Computed values

tetragonal Sn4AuKCs4 in I-4, tetragonal was studied in r2SCAN, where its magnetic moment equals 0.00 Bohr magnetons per atom.
tetragonal NdLi7C2 in P4/mmm, tetragonal was studied in r²SCAN+rVV10 (remark: 4f moments left out), where its magnetic moment equals 0.00 Bohr magnetons per atom.
orthorhombic CuLuSrS3 in Cmcm, orthorhombic was studied in r2SCAN, where its magnetic moment equals 0.00 Bohr magnetons per atom.
Within r²SCAN+rVV10, AuIrTeBr2 in C2/m is found to have a magnetic moment of 0.00 Bohr magnetons per atom.
Within r2SCAN, monoclinic NbKTe2 in P21/m, monoclinic is found to have a magnetic moment of 0.00 Bohr magnetons per atom.
CsCl-type CsF in Pm-3m was studied in r2SCAN, where its magnetic moment equals 0.00 Bohr magnetons per atom.
hexagonal ScRbO2 in P63/mmc, hexagonal was studied in r2SCAN, where its magnetic moment equals 0.00 Bohr magnetons per atom.
Within r²SCAN+rVV10, TiTaO4 in C2/m is found to have a magnetic moment of 0.17 Bohr magnetons per atom.
Within r²SCAN+rVV10, monoclinic CoNaKO3 in Cc, monoclinic is found to have a magnetic moment of 0.00 Bohr magnetons per atom.
Within r²SCAN+rVV10, cubic ordered Mg0.75Cd0.25S in P-43m, cubic is found to have a magnetic moment of 0.00 Bohr magnetons per atom.
Within PBE, orthorhombic PtVP in Pnma, orthorhombic is found to have a magnetic moment of 0.00 Bohr magnetons per atom.
Within r2SCAN, rhombohedral Li5CN3 in R32, rhombohedral is found to have a magnetic moment of 0.00 Bohr magnetons per atom.